Simulation summary

Within r²SCAN on HSE06 geometries, Mg on B's site next to Si on B's site in BN (F-43m) (charge +1, spin 1/2, about Cs symmetry, nucleus: B with 4 N at 1.55 to 1.57 Å, 2.7 Å from the atom with the most spin) (remark: in a test radical the isotropic part was over 25% off the all-electron value) is found to have a ¹¹B isotropic HFCC of -5.05 MHz and an A_dip(¹¹B) (A∥ = A_iso + 2A_dip) of 0.53 MHz.